Simulation summary

When H2S adsorbed on amorphous SiO2 with 4.1 F per nm² (coverage 0.69 per nm², intact) is calculated with r²SCAN+rVV10 (remark: one small patch, and a learned potential made the glass; the surface is metastable, as it has a lower form), the deformation energy of the surface is 0.01 eV, the deformation energy of the adsorbate is 0.00 eV, the interaction energy of the deformed adsorbate and surface is -0.30 eV, the nonlocal dispersion term of the adsorption energy is -0.18 eV, the zero-point energy change on adsorption is 0.05 eV and the highest harmonic wavenumber of the adsorbate is 2710 cm-1. When MeOH adsorbed on amorphous HfO2 with 6.7 OH per nm² (coverage 0.84 per nm², intact) is calculated with r²SCAN+rVV10 (remark: one small patch, and a learned potential made the glass), the deformation energy of the surface is 0.55 eV, the deformation energy of the adsorbate is 0.05 eV, the interaction energy of the deformed adsorbate and surface is -1.74 eV, the nonlocal dispersion term of the adsorption energy is -0.26 eV, the zero-point energy change on adsorption is 0.08 eV and the highest harmonic wavenumber of the adsorbate is 3108 cm-1.